{"formula": "trigonal Sr2TeI2", "sg": "P-3m1", "case": "300 K", "xc": "r2SCAN+rVV10", "frequency at 50% cumulative lattice thermal conductivity for 100 nm grains [cm^-1]": 38, "frequency at 90% cumulative lattice thermal conductivity for 100 nm grains [cm^-1]": 86}